Computed values

Task: estimate the PBEsol ΔSCF on r²SCAN+rVV10 geometries result for a C atom (in C4H12NSi; bonded to 3 H and N; one of 2 alike) of the adsorbed product of the step O-H* + SiMe2(NMe2)2 → O-SiMe2(NMe2)* + HNMe2 on α-cristobalite SiO2 (101) with silanol number αOH = 4.9 nm⁻² (single silanols) (adsorption density 0.61 nm⁻²) (remark: its lab check passed, but had no case like this; the product may have lower forms).
Answer: C 1s XPS binding energy referred to the vacuum level of the surface before adsorption and calibrated to a single measured peak 291.21 eV

Q: What does r²SCAN+rVV10//rev-vdW-DF2 give for O adlayer on the Si-terminated TaSi2(10-12) surface (A = 1.53 nm²) (remark: not checked against measurements; the surface itself rearranges; may be far too high, as forms that rebuild the surface were set aside)?
A: The mean formation energy per adsorbate at 19.6 per nm², against O2(g) is -3.86 eV.

Q: What does LAK + Landauer transport give for the (33-64)[1-100] symmetric tilt grain boundary in hcp Ru (remark: the same calculation in r2SCAN missed its lab check; a lower structure may exist; may depend on the cell's size)?
A: The area-normalized resistance is 0.609 fΩ m², the mean reflection coefficient for electrons is 49.6 % and the area-normalized Landauer conductance is 0.8146 ×10¹⁵ S/m².

Q: What does optB88-vdW//r²SCAN+rVV10 give for a full inhibitor layer of aniline (bound by aniline → C6H6N* + H*, opening a bond of the surface) on Si(100)-(2×1) with one Si–OH and one Si–H per dimer and all Si–OH sites along the same edge of the row (grafting density 2.5 molecules/nm², 1.18 nm² simulation cell) (remark: r2SCAN+rVV10 missed its lab check on layers' densities and losses; this layer may not form)?
A: The mean reaction energy per molecule is -0.95 eV and the re-adsorption reaction energy of the least strongly bound molecule is -0.79 eV.

Q: What does r²SCAN+rVV10 give for the reaction Al-O + H2O → Al-OH + H-O of one molecule with one Al-O bond in a-Al2O3 (one representative bond, d(Al–O) = 1.78 Å, forming ∠Al–O–Al = 129° and 136°, attacked Al bound to 5 O, leaving O to 3 Al) (remark: a learned potential made the glass; the attacked bond doesn't fully break; a higher saddle may lie on the way)?
A: The calculated E_LUMO − E_HOMO at Γ for the TS cell is 4.16 eV.

Q: What does PBEsol on HSE06 geometries give for the (N_O–N_O) defect complex in InGaZnO4 (P2/m) (Ga and Zn ordered in rows, charge +3, spin 1/2, on the O site with 2 Ga and 2 Zn at a mean 1.99 Å and the O site with 1 Ga and 3 In at a mean 2.15 Å, about Cs symmetry, nucleus: N with 1 N at 1.18 Å and 1 Ga at 1.98 Å, part of the defect, 1.18 Å from the atom with the most spin)?
A: The isotropic hyperfine parameter A_iso of ¹⁴N is 1.13 MHz, the ¹⁴N dipolar HFCC A_dip (A∥ = A_iso + 2A_dip) is 14.5 MHz, the ¹⁴N nuclear quadrupole coupling constant is 3.50 MHz and the Voronoi atomic spin population ρ is 0.265 electrons.

Task: estimate the r²SCAN+rVV10 result for Ir_4 cluster on the clean Ti-terminated TiN(111) surface (before reaction with the surface) (remark: this method missed its lab check; a larger cell may hold a lower, longer shape; the program warned about an electronic state; the slab's magnetism may be an artefact).
Answer: energy of the heaped or upright form less the flat-lying form 3.55 eV

Task: estimate the DFT (r2SCAN) result for a substitutional fluorine impurity (F_O) in an amorphous oxide of In and Zn in the atomic ratio 1:5 (+1 charge state, F as fluoride coordinated to three Zn atoms at 2.05, 2.07 and 2.16 Å) (remark: a learned potential made the glass).
Answer: highest harmonic wavenumber of the defect with the host atoms frozen 352 1/cm and AIM charge q(F) of that atom -0.81 e

Task: estimate the r²SCAN+rVV10 result for gadolinium- and titanium-doped Pca2_1 ZrO2 with the two dopants on 6.25% and 3.12% of the cation sites respectively and 1.56% of the O sites vacant for charge compensation (stress-free, one SQS (Zr29Gd2TiO63), homogeneous switching, polar layers become spacers and spacers become polar) (remark: this method missed its lab check; real films switch at far lower fields).
Answer: forward intrinsic coercive field (maximum-slope estimate from the switching path) 6.8 MV/cm and intrinsic Ec from the steepest slope of the path (backward) 6.2 MV/cm

Task: estimate the r²SCAN+rVV10 result for the reaction Hf(NEtMe)4 → C12H31HfN4* + H* (by C-H scission; Hf(NEtMe)4 = tetrakis(ethylmethylamido)hafnium) at a full inhibitor layer of 3-hexyne (bound by hexyne → C6H9* + ½ H2; 3.4 per nm²) on pristine W(110) (supercell area of 1.48 nm²) (remark: not checked against measurements).
Answer: energy of the transition state with respect to the separated reactants 1.24 eV, transition-state energy relative to the adsorbed state 2.08 eV, change in transition-state energy on inhibition, inhibited minus uninhibited, most favourable site on each surface 4.65 eV and energy of the adsorbed products relative to the separated reactants 0.44 eV

Task: estimate the HSE06 on r²SCAN geometries result for an In atom (neighbours O at 2.10, 2.11, 2.13, 2.32 and 2.53 Å; nearest metal Zn at 3.10 Å; 2.11 Å from the defect) at an O vacancy (charge +1; the missing O was bonded to 1 In and 2 Zn; nearest metals Zn at 1.7 Å, Zn at 1.9 Å, In at 2.1 Å, Zn at 3.4 Å and Zn at 3.5 Å) in amorphous In-Zn oxide (In:Zn = 1:1) (remark: a learned potential made the glass; this form is never the stable one in HSE06).
Answer: local s spin magnetization inside the PAW sphere 0.015 electrons, atomic p spin population (PAW sphere) 0.023 electrons and spin-up minus spin-down d occupation in the atom's PAW sphere 0.008 electrons

Task: estimate the HSE06 on r²SCAN+rVV10 geometries result for the P21/c monoclinic phase of ZrO2 with Mg dopants at 3.12% of cation sites and charge-neutralizing O vacancies at 1.56% of sites (in-plane lattice fixed to the polar phase's (001) plane at -2% biaxial strain, most stable orientation of this phase, one Zr31MgO63 special quasirandom structure) (remark: not checked against measurements).
Answer: E_HOMO − E_HOMO(polar Pca2_1 film), anion-aligned -0.11 eV and conduction band edge relative to that of the polar Pca21 film, with levels aligned at the anions -0.05 eV

Q: What does HISS give for an N dangling bond (backed by two Si) with added H near the interface of SiO2 on Si3N4 (model 2) (1.2 Å into the a-Si3N4 from interface 2) (remark: one site in one model; a lower structure may be missing; not checked against measurements)?
A: The binding energy Eb referenced to an isolated H atom, positive for a bound state, with the defect charge unchanged at +1 is 3.42 eV, the binding energy Eb referenced to an isolated H atom, positive for a bound state, with the defect charge unchanged at 0 is 5.18 eV, the binding energy of H relative to a free H atom (positive if bound), Fermi level at the VBM of amorphous Si3N4 is 4.71 eV, the H binding energy with EF at midgap of a-Si3N4 (free-atom reference, positive = bound) is 4.67 eV and the binding energy of H relative to a free H atom (positive if bound), Fermi level at the CBM of amorphous Si3N4 is 2.04 eV.

Q: What does HSE06-D3(BJ)//r²SCAN+rVV10 give for the reaction InBr2* + F* + HBr(g) → InBr3* + HF(g) at a top In atom (originally bonded to 6 F) on InF3 surface with (01-12) orientation (cell area 1.17 nm²) (remark: not checked against measurements; a state may be metastable)?
A: The ligand-uptake reaction energy is -0.17 eV.

Task: estimate the rev-vdW-DF2//r²SCAN+rVV10 result for MoCl5 adsorbed on a full inhibitor layer of pyridine (bound by pyridine → C5H4N* + ½ H2; 4.6 per nm²), less one molecule per cell, on pristine Mo(110) (supercell area of 1.54 nm²) (remark: not checked against measurements; the adsorbed precursor is ionized, so this holds only at about one per cell).
Answer: molecular adsorption energy, E(surface + molecule) − E(surface) − E(molecule) -1.99 eV

Q: What does harmonic transition-state theory on rev-vdW-DF2 give for the splitting of adsorbed H2 into 2 hydrogen adatoms on the (111) surface of rhodium precovered with 2.5 ethylcyclopentadienyl ligands per square nanometer (A = 1.57 nm²) (remark: this method missed its lab check on clean surfaces' barriers)?
A: The log10 of the reverse reaction rate per site in s⁻¹ at unit coverages and 300 °C is 6.7 and the log10 of the reactive sticking coefficient at 300 °C, neglecting site blocking by the layer is -1.3.